Calculated properties

## PtTe (R-3m, no. 166), r2SCAN-optimized geometry
r²SCAN + SOC results
remark: without dispersion, so weakly bound layers or chains may lie too far apart
average carrier speed at the Fermi level: 7.91 ×10⁵ m/s

## cyclo-C(CH2CH3)CH2CH2CH2CH2CH2 adsorbed on Ru(0001)
rev-vdW-DF2 results
remark: this method missed its lab check
reaction energy of formation from gaseous CH4 and gaseous H2: 4.79 eV

## the aqueous equilibrium [TeOF5]⁻ + H2O ⇌ [TeOF5(OH)]²⁻ + H⁺
ωB97M-V/SMD//B3LYP-D4 with 12 explicit outer waters results
remark: this method missed its lab check; the method's mean absolute error on like measurements is 1.6 log units
pK_a at 25 °C: 8.0
standard Gibbs free energy change for the reaction at 25 °C: 45.6 kJ mol⁻¹

## adsorbed C atom on Ir(211)
optB88-vdW//rev-vdW-DF2 results
remark: the same calculation in rev-vdW-DF2 missed its lab check
reaction energy of formation from gaseous CH4 and gaseous H2: 1.32 eV

## sphalerite-structure GaN:Y (41.7 at.% of cations), no applied stress, one SQS realization with cell contents Ga28Y20N48
r²SCAN+rVV10 results
average Bader charge per Ga atom: 1.58 e
average Bader charge per Y atom: 1.96 e
average Bader charge per N atom: -1.74 e

## HF adsorbed on H-terminated Si(110), with one H on each top Si atom, not dissociated, surface concentration 0.80E14 cm-2
RPA+rSE@PBEsol//r²SCAN+rVV10 results
remark: not checked against measurements
adsorbate binding energy E_b (more negative = stronger binding): -0.13 eV

## Si dangling bond (backed by three O) with added H near the interface of SiO2 on Si(111), 4.8 Å into the a-SiO2 from interface 2
DFT-HSE06 results
remark: one site in one model; a lower structure may be missing; this method missed its lab check
passivation reaction energy referenced to molecular H2 (E_F at Si mid-gap, negative = exothermic): -2.00 eV

## commensurately strained Al0.5Ga0.5N on (0001) GaN, mean line of the regular N atoms inside the Al0.5Ga0.5N in a stack
HSE06 ΔSCF results
remark: one small model of the interface; the alloy is an ordered stand-in; includes this model's interface dipole
E_B − ⟨E_B⟩ for N 1s (average taken inside the GaN): -0.11 eV

## gaseous Fe(C2Me2)(CO)3⁺, quartet, cation of: (2-butyne)tricarbonyliron
ωB97X-D3(BJ) results
remark: a ground state's spin is unsure
Hirshfeld charge q(Fe): 0.16 e
Hirshfeld charge on the 2-butyne ligand: 0.32 e
min. signed Hirshfeld charge on one CO ligand: 0.15 e
most positive Hirshfeld charge on a single CO ligand: 0.19 e
net Hirshfeld spin population at the Fe site: 2.75
Hirshfeld spin population on the 2-butyne ligand: 0.1

## AlSb (F-43m), Be on Al's site at the intrinsic stacking fault on (111), charge -1, relative to its site in the bulk on the polar fault's lower-energy side
HSE06 on r²SCAN geometries (VASP) results
remark: not checked against measurements; uncertain by about 0.005 eV from the potential step across the fault
segregation energy in a hexagonally stacked layer 0.5 Å from the fault centre towards the cation face: 0.032 eV
site energy at 3.1 Å from the fault center toward the anion face (hexagonal stacking): 0.021 eV
segregation energy in a cubic-stacked layer 4.0 Å from the fault centre towards the cation face: 0.014 eV

## bare Ru(0001) vs. methylated amorphous SiO2 standing in for SiOCH, σ(Si-CH3) = 2.8 nm⁻², σ(OH) = 1.4 nm⁻², initial uptake of tricarbonyl(trimethylenemethane)ruthenium after the inhibitor (dimethylamino)trimethylsilane (100 Pa; a layer with a one-molecule gap in each cell wherever it stays, which leaves SiOCH with none), precursor pressure of 10 Pa
transition-state theory on optB88-vdW//r²SCAN+rVV10 (no better than guessing on published processes) results
remark: r2SCAN+rVV10 missed its lab check on sticking probabilities; first steps on ideal surfaces, not a film's selectivity; one patch of a glass that a learned potential made; the slab may have a lower form; this approach missed its lab check on selectivity; uptake on Ru(0001) may be too high; uptake on SiOCH may be too low
log10 of the relative uptake rate on Ru(0001) versus SiOCH at 150 °C: 8.2

## Ta(NH)F5 adsorbed on the N-terminated (10-11) surface of ε-TaN
r²SCAN+rVV10//rev-vdW-DF2 results
remark: the same calculation in rev-vdW-DF2 missed its lab check; some starts fell apart, so it may be short-lived
formation energy referenced to solid Ta and gas-phase HF, NH3 and H2: -10.77 eV

## gas-phase reaction CH3N(CH3)CHO → CH3N(CH3)CO + H
optB88-vdW//PBE0-D3(BJ) results
remark: not checked against measurements
Δ_rH(298 K): 384.0 kJ mol⁻¹

## Hf0.5Zr0.5O2 (Pca2₁) doped with Ce at 18.8% of the cation sublattice, 0 GPa, one Hf13Zr13Ce6O64 quasirandom supercell, spatially uniform +P to −P switching, cross-plane oxygen motion through Pbcm
r²SCAN+rVV10 results
mean anion–cation relative displacement: 0.785 Å
average dynamical charge per anion along the switching path: -2.04 e

## vacuum-separated HfO2 (111) slab containing 5 cation layers and constructed from the monoclinic structure (space group P21/c), 49 Å² surface cell, 3 NH3 added to each of the top and bottom faces
r²SCAN+rVV10 results
remark: not checked against measurements
average metal–NH3 bond length of surface μ_1-NH3: 2.37 Å
⟨q_Bader⟩ of μ_1-NH3 at the surface: 0.04 e
mean bond distance from surface O to its 2 nearest-neighbor cations: 2.05 Å
average Bader charge of 2-fold coordinated surface O: -1.31 e
mean bond distance from surface O to its 3 nearest-neighbor cations: 2.13 Å
average Bader charge of 3-fold coordinated surface O: -1.32 e

## clean α-Al2O3(0001) surface, etch step *OH + *OH → *O + H2O(g) (H2O forming from OH and a neighbouring OH; once the site has reacted with 2 HCl), A = 1.37 nm² per surface cell
ωB97M-V//r²SCAN+rVV10 results
remark: not checked against measurements; the initial surface may have a lower form
reaction energy to the separated products: 2.89 eV
energy change of the surface reaction up to the adsorbed products, without desorption: 1.53 eV

## one bromine atom incorporated on the silicon sublattice of CoSi at 0.6 Å below the Co/Si-terminated (100) face, optimized geometry has Br off its nominal site
r²SCAN+rVV10 on rescaled rev-vdW-DF2 geometries results
remark: the same calculation in rev-vdW-DF2 missed its lab check on pure metals; the slab may have a lower magnetic state; the clean slab may be magnetic
substitution energy ΔE_sub (Br source: HBr gas minus 0.5 H2, Si sink: solid Si): 0.96 eV

## In-substituted wurtzite Al0.83Sc0.17N (4.17% cation-site substitution), no applied stress, one SQS realization with cell contents Al38Sc8In2N48
DFT (LDA) results
remark: not checked against measurements
unit-cell dimension a: 3.175 Å
lattice constant c: 5.002 Å

## the reactant complex of the gas-phase abstraction Pt(CH3)2(cod) + OH → Pt(cyclo[CH2CH2CHCHCH2CHCHCH])(CH3)2 + H2O, doublet; cod: 1,5-cyclooctadiene
r²SCAN-D4//ωB97X-D3(BJ) results
remark: not checked against measurements
ΔH(298 K) relative to separated reactants: -97.6 kJ mol⁻¹

## wurtzite Al0.75Sc0.25N with Y on 8.33% of the cation sites, (0001) film at +1% biaxial strain, one quasi-random Al32Sc12Y4N48 cell
r²SCAN+rVV10 results
remark: not checked against measurements
static dielectric constant perpendicular to c at fixed strain: 9.85
static dielectric constant along c at fixed strain: 14.00

## clean AlAs(110), gain peak (mostly the symmetric C-H stretch of CH3 bonded to C) in the infrared difference spectrum (after less before, reacting groups only, field normal to the surface, 20 cm-1 line width) of the step AsH2C(CH3)3(g) → AsHC(CH3)3* + H* (at two bonded surface atoms (bare Al and bare As)), A_cell = 1.4 nm²
r²SCAN+rVV10 results
remark: not checked against measurements; the product may have lower forms
IR intensity increase ΔI per cell, as one line of the same peak height: 44 km/mol

## Gd,Ti-codoped t-HfO2 (P42/nmc) with 6.25% Gd and 3.12% Ti on the cation sublattice and 1.56% of O sites vacant for charge compensation, no applied stress, one SQS realization with cell contents Hf29Gd2TiO63
HSE06 on r²SCAN+rVV10 geometries results
remark: not checked against measurements; 4f levels left out
calculated band gap (counting any defect levels): 5.38 eV

## amorphous In-Zn oxide (In:Zn = 1:5), In atom (neighbours O at 2.10, 2.10, 2.11, 2.14 and 2.16 Å; nearest metal Zn at 2.94 Å; 4.99 Å from the defect) at an O vacancy (charge +1; the missing O was bonded to 2 In and 2 Zn; nearest metals In at 2.0 Å, Zn at 2.1 Å, In at 2.5 Å, Zn at 2.6 Å and Zn at 3.4 Å)
LAK on r²SCAN geometries results
remark: a learned potential made the glass; it may ionize in a larger cell; this form is never the stable one in HSE06
site-projected s spin magnetisation (PAW sphere): 0.004 electrons
on-site p spin magnetisation within the PAW radius: 0.004 electrons
d spin density integrated over the atom's PAW sphere: 0.001 electrons

## 4H-SiC (P63mc) doped with germanium to 1.3×10²¹ cm⁻³ (2.78% of the carbon sites), ordered array of neutral impurities on quasi-cubic (k) sites, 4 nearest-neighbor Si, pure host's r2SCAN lattice, local symmetry 3m, spin-orbit coupling neglected
TASK on r²SCAN geometries results
remark: not checked against measurements; another form is close in energy, and other methods may prefer it
conduction band velocity normalized to the undoped band's at the level one electron per dopant would reach (corrected for the dopant array's band folding): 0.99
fraction of spectral weight remaining in the unfolded conduction band at the one-electron-per-dopant filling level: 95 %
Ge character of the conduction band at the Fermi level corresponding to one electron per dopant: 1.8 %
replaced-atom character of the undoped conduction band at the energy corresponding to a filling of one electron per dopant: 1.1 %

## wet-etch step in which aqueous F⁻ breaks the Ge-H bond of the germanium model cluster Ge(GeH3)F2-H, extra explicit waters: 3, etchant: 1 M, mechanism: associative
ωB97M-V/C-PCM//B3LYP-D4 results
remark: this method missed its lab check; the change with temperature is unreliable; ωB97M-V's barriers for Ge and SiGe are far above those from measured etch rates
common logarithm of the transition-state theory (TST) rate per bond per second in 1 molar etchant at 80 °C: -8.0

## otherwise H-covered Si(001)-2×1, reaction GeH4(g) → GeH3* + H* (dissociative adsorption; GeH3 goes to the Ge atom and H to the Si atom) at the two atoms of one dimer (bare Si and bare Ge), 2.36 nm² cell
ωB97M-V//r²SCAN+rVV10 with a CCSD(T) cluster correction results
remark: not checked against measurements
adsorption energy prior to reaction, negative for binding: -0.35 eV
reaction energy ΔE, separated reactants → product: -2.35 eV

## HfI4 adsorbed on monolayer MoS2 (freestanding), not dissociated, surface concentration 0.72E14 cm-2
rev-vdW-DF2//r²SCAN+rVV10 results
remark: not checked against measurements
adsorbate binding energy E_b (more negative = stronger binding): -0.55 eV

## monoclinic ZrO2, chlorine at the oxygen position, charge 0, spin 1/2, on the O site with 3 Zr at a mean 2.09 Å, about C1 symmetry, nucleus: Zr with 6 O at 2.10 to 2.27 Å and 1 Cl at 2.44 Å, with the most spin
DFT-HSE06 results
remark: hardly checked against measurements for such a metal; much of the isotropic part may be the PAW potential's error; the isotropic part is numerically unsure by about 3 MHz; the orbital term is left out, and may be large; the isotropic part lacks core polarization
⁹¹Zr Fermi contact term A_iso: 60.0 MHz

## ZrO2 in the polar orthorhombic Pca2_1 structure with Y replacing 12.5% and Ti replacing 6.25% of the cations, charge-balanced by vacancies on 3.12% of the O sites, 0 GPa, one Zr26Y4Ti2O62 quasirandom supercell, spatially uniform +P to −P switching, cross-plane oxygen motion through Pbcm
DFT-r2SCAN results
remark: not checked against measurements; the polar phase is strongly distorted
energy barrier to polarisation reversal, ΔE_b: 135.8 meV per formula unit
energy difference between the reversed and initial states at fixed dopant positions: 36.9 meV per formula unit
P_s along c (ΔP/2): 70.9 μC cm⁻²

## gaseous ZrOBr, name: bromooxozirconium
ωB97M-V without VV10//ωB97X-D3(BJ) results
electric dipole moment: 5.42 D

## gas-phase dissociation GeCl2(OMe)⁺ → GeCl2 + OCH3⁺ (rearranged)
ωB97M-V//ωB97X-D3(BJ) results
remark: not checked against measurements
reaction energy for dissociation at 0 K: 0.73 eV

## gaseous WF5(NCO), name: pentafluoro(isocyanato)tungsten
binary-encounter-Bethe (BEB) theory on Hartree-Fock orbitals with an ωB97M-V threshold results
remark: not checked against measurements; Hartree-Fock's electronic state may differ from DFT's
peak electron-impact TICS: 11.4 Å²
E(σ_max) for electron-impact ionization: 118 eV